| Compound | Symmetry | System | Functional | Transition level above valence band (+2/+1) [eV] | Transition level below conduction band (+2/+1) [eV] | Transition level above valence band (+1/-3) [eV] | Transition level below conduction band (+1/-3) [eV] | Transition level above valence band (-3/-4) [eV] | Transition level below conduction band (-3/-4) [eV] |
|---|---|---|---|---|---|---|---|---|---|
| rhombohedral La₆WO₁₂ | R3̄ | point defect Co_W | DD-RSH-CAM | 1.52 | 4.16 | 1.84 | 3.84 | 3.27 | 2.41 |